Mo substituting for Si at the 90° Shockley partial in Si in #227 (Burgers vector 1/6⟨112⟩, line along ⟨110⟩, glide plane (111), core structure: glide set, with the single-period reconstruction, one defect per 15.4 Å of line) was studied in HSE06 on r²SCAN geometries (remark: the same calculation in r2SCAN missed its lab check), where its defect–dislocation binding energy at midgap E_F, q = -1 at the core and q = 0 in the bulk, positive for attraction equals 1.08 eV, its binding energy to the dislocation in charge state 0 (positive = attractive) equals 1.05 eV and its binding energy to the dislocation in charge state -1 (positive = attractive) equals 1.63 eV.
Sn_Si at the Si core of the vacancy-type Frank partial dislocation in SiC in #186 (4H polytype, Burgers vector 1/4[0001], line along ⟨11-20⟩, fault plane (0001), lowest core structure found, one defect per 12.3 Å of line) was studied in HSE06 on r²SCAN geometries (remark: the same calculation in r2SCAN missed its lab check in Si), where its binding energy to the dislocation in charge state 0 (positive = attractive) equals 1.36 eV.
N replacing As at a full screw dislocation in gallium arsenide (GaAs) in #216 (Burgers vector 1/2⟨110⟩, line along ⟨110⟩, core structure: glide set, reconstructed with a double period, one defect per 16.0 Å of line) was studied in r2SCAN meta-GGA (remark: this method missed its lab check in Si), where its binding energy to the dislocation in charge state 0 (positive = attractive) equals 0.54 eV.
Within r²SCAN on PBEsol geometries, Ga substituting for Mo at a ⟨100⟩ edge dislocation in Mo in #229 (Burgers vector ⟨100⟩, line along ⟨011⟩, glide plane (011), one defect per 8.9 Å of line) (remark: this method missed its lab check in other metals) is found to have an E_b to the dislocation, positive if attractive of 1.28 eV.
Osmium replacing aluminum at the 60-degree (1/2)⟨110⟩ dislocation in Al in #225 (Burgers vector 1/2⟨110⟩, line along ⟨110⟩, glide plane (111), one defect per 8.5 Å of line) was studied in RPBE on PBEsol geometries (remark: the same calculation in r2SCAN missed its lab check), where its E_b to the dislocation, positive if attractive equals 0.27 eV.
Within HSE06 on r²SCAN geometries, C replacing Ge at a full screw dislocation in Ge in #227 (Burgers vector 1/2⟨110⟩, line along ⟨110⟩, core structure: glide set, reconstructed with a double period, one defect per 16.1 Å of line) (remark: the same calculation in r2SCAN missed its lab check in Si; an electronic state is unsure) is found to have a binding energy to the dislocation in charge state 0 (positive = attractive) of 0.28 eV.
Substitutional Re on the Ir site at the 1/2⟨110⟩ edge dislocation in Ir in #225 (Burgers vector 1/2⟨110⟩, line along ⟨112⟩, glide plane (111), one defect per 9.4 Å of line) was studied in r²SCAN on PBEsol geometries (remark: this method missed its lab check in other metals), where its E_b to the dislocation, positive if attractive equals 0.24 eV.
Within r2SCAN meta-GGA, nitrogen interstitial at a perfect basal screw dislocation with b = 1/3⟨11-20⟩ in gallium nitride (GaN) in #186 (Burgers vector 1/3⟨11-20⟩, line along ⟨11-20⟩, core structure: shuffle set, in the middle of a six-membered ring, one defect per 12.7 Å of line) (remark: this method missed its lab check in Si) is found to have a binding energy to the dislocation (positive = attractive) at a Fermi level 0.16 eV above the VBM of 2.31 eV and a binding energy to the dislocation (positive = attractive) at a Fermi level 2.15 eV above the VBM of 3.71 eV.
Within HSE06 on r²SCAN geometries, Li_i at the core of the undissociated screw dislocation in indium phosphide (InP) in #216 (Burgers vector 1/2⟨110⟩, line along ⟨110⟩, core structure: glide set, reconstructed with a double period, one defect per 16.7 Å of line) (remark: the same calculation in r2SCAN missed its lab check in Si) is found to have a binding energy to the dislocation (positive = attractive) at a Fermi level 0.55 eV above the VBM of 0.26 eV and a binding energy to the dislocation (positive = attractive) at a Fermi level 1.25 eV above the VBM of 0.65 eV.
Within dielectric-dependent r²SCAN hybrid on r²SCAN geometries, interstitial copper at the 30° Shockley partial with an phosphorus core in BP in #216 (Burgers vector 1/6⟨112⟩, line along ⟨110⟩, glide plane (111), core structure: glide set, with its core atoms paired along the line, one defect per 12.8 Å of line) (remark: the same calculation in r2SCAN missed its lab check in Si; includes the potential of a charged line, which depends on the cell) is found to have a defect–dislocation binding energy at midgap E_F, q = -1 at the core and q = +1 in the bulk, positive for attraction of 1.46 eV.
Al-site Mn in the core of the 30° Al-core Shockley partial in aluminum arsenide (AlAs) in #216 (Burgers vector 1/6⟨112⟩, line along ⟨110⟩, glide plane (111), core structure: glide set, with its core atoms paired along the line, one defect per 16.1 Å of line) was studied in HSE06 on r²SCAN geometries (remark: the same calculation in r2SCAN missed its lab check in Si), where its binding energy to the dislocation in charge state 0 (positive = attractive) equals 1.02 eV.
Within dielectric-dependent r²SCAN hybrid on r²SCAN geometries, C_i at the threading screw dislocation (b = c) in aluminum nitride (AlN) in #186 (Burgers vector [0001], line along [0001], lowest core structure found, one defect per 10.0 Å of line) (remark: the same calculation in r2SCAN missed its lab check in Si; the core shifts or is rebuilt, so it depends on the defects' spacing) is found to have a binding energy to the dislocation in charge state 0 (positive = attractive) of 5.97 eV.
W on C's site at the 90° Shockley partial in C in Fd-3m (Burgers vector 1/6⟨112⟩, line along ⟨110⟩, glide plane (111), core structure: glide set, with the double-period reconstruction, one defect per 10.1 Å of line) was studied in r2SCAN meta-GGA (remark: this method missed its lab check in Si), where its binding energy to the dislocation (positive = attractive) at a Fermi level 0.01 eV above the VBM equals 5.50 eV and its binding energy to the dislocation (positive = attractive) at a Fermi level 3.88 eV above the VBM equals 6.71 eV.
Within dielectric-dependent r²SCAN hybrid on r²SCAN geometries, interstitial Cu at the P core of the 30° Shockley partial in GaP in F-43m (Burgers vector 1/6⟨112⟩, line along ⟨110⟩, glide plane (111), core structure: glide set, with its core atoms paired along the line, one defect per 15.4 Å of line) (remark: the same calculation in r2SCAN missed its lab check in Si; includes the potential of a charged line, which depends on the cell) is found to have a defect–dislocation binding energy at midgap E_F, q = -1 at the core and q = +1 in the bulk, positive for attraction of 1.64 eV.
Within r2SCAN meta-GGA, Ga-site B in the core of the 90° Ga-core Shockley partial in gallium antimonide (GaSb) in #216 (Burgers vector 1/6⟨112⟩, line along ⟨110⟩, glide plane (111), core structure: glide set, with the double-period reconstruction, one defect per 17.3 Å of line) (remark: this method missed its lab check in Si) is found to have a binding energy to the dislocation in charge state 0 (positive = attractive) of 0.44 eV.
Within RPBE on PBEsol geometries, Au interstitial at the 1/2⟨110⟩ edge dislocation in Au in #225 (Burgers vector 1/2⟨110⟩, line along ⟨112⟩, glide plane (111), one defect per 10.0 Å of line) (remark: the same calculation in r2SCAN missed its lab check in other metals; may not be converged with the cell's size) is found to have an E_b to the dislocation, positive if attractive of 1.74 eV.
Al on Cd's site at the Te core of the Frank partial of interstitial type in cadmium telluride (CdTe) in #216 (Burgers vector 1/3⟨111⟩, line along ⟨110⟩, fault plane (111), lowest core structure found, one defect per 18.5 Å of line) was studied in r2SCAN meta-GGA (remark: this method missed its lab check in Si; includes the potential of a charged line, which depends on the cell), where its binding energy to the dislocation in charge state +1 (positive = attractive) equals 0.39 eV.
Within DFT (PBEsol), Pt on W's site at the ⟨100⟩ edge dislocation in W in Im-3m (Burgers vector ⟨100⟩, line along ⟨011⟩, glide plane (011), one defect per 8.9 Å of line) (remark: the same calculation in r2SCAN missed its lab check) is found to have an E_b to the dislocation, positive if attractive of 1.92 eV.
Within dielectric-dependent r²SCAN hybrid on r²SCAN geometries, S replacing Te at a full screw dislocation in zinc telluride (ZnTe) in #216 (Burgers vector 1/2⟨110⟩, line along ⟨110⟩, lowest core structure found, one defect per 17.3 Å of line) (remark: the same calculation in r2SCAN missed its lab check in Si) is found to have a binding energy to the dislocation in charge state 0 (positive = attractive) of 0.29 eV.
Ni replacing B at a full screw dislocation in BN in #216 (Burgers vector 1/2⟨110⟩, line along ⟨110⟩, lowest core structure found, one defect per 10.2 Å of line) was studied in HSE06 on r²SCAN geometries (remark: the same calculation in r2SCAN missed its lab check in Si), where its binding energy to the dislocation in charge state -1 (positive = attractive) equals 2.05 eV and its binding energy to the dislocation in charge state 0 (positive = attractive) equals 1.80 eV.
Substitutional Mo on the Nb site at the 1/2⟨111⟩ screw dislocation in Nb in #229 (Burgers vector 1/2⟨111⟩, line along ⟨111⟩, one defect per 8.5 Å of line) was studied in RPBE on PBEsol geometries (remark: the same calculation in r2SCAN missed its lab check in other metals; only the best place tried, as it's hardly bound or is repelled), where its E_b to the dislocation, positive if attractive equals -0.01 eV.